Computed values

Compound; Space group; Case; Functional; Electron affinity [eV]
triclinic nickel(II) metavanadate(111̄) surface; -; terminated by 3 O over Ni, from the bulk band edges; r2SCAN+U; 5.4
Ga4Sb3As; P-43m; (110) surface, ending in Ga2Sb2 over Ga2SbAs, from the bulk band edges; HSE06; 4.4